{"formula": "FeRu4Co4Ni", "sg": "P4/m", "xc": "PBEsol+DMFT", "max. long-lived d moment (PM state) [μB]": 2.203, "instantaneous d-shell moment (maximum over sites) [μB]": 2.527}
{"formula": "Ru4Co7Ni", "sg": "P3m1", "xc": "PBEsol+DMFT", "max. long-lived d moment (PM state) [μB]": 0.909, "instantaneous d-shell moment (maximum over sites) [μB]": 1.661}